With r²SCAN, we obtain for SrBi2O6 (space group P-31m) a formation energy of -1.49 eV per atom. Calculations on Pd2CuAl3 (space group P-3m1) with DFT-LDA yield a formation energy of -0.70 eV per atom.